We ran PBEsol+D3(BJ) on rhombohedral AgNa2BiBr6 (space group R3) and found that its electron effective mass is 0.76 electron masses.
We ran GGA-PBEsol on Al4PAs2Sb (space group P-42m) and found that its electron effective mass is 0.18 electron masses.
When monoclinic yttrium niobate (space group P2/c) is calculated with optB86b-vdW, the electron effective mass is 2.11 electron masses.
We ran GGA-PBEsol on tetragonal Li2Au2TiS4 (space group I-42m) and found that its electron effective mass is 0.54 electron masses.